Ge2 Lu1 Mn2 (space group I4/mmm) / DFT (PBEsol) / E_f -0.48 eV atom⁻¹
C₆H₈FNSe₂ (space group P4₁) / r2SCAN+D3(BJ)-ATM / E_f -0.10 eV atom⁻¹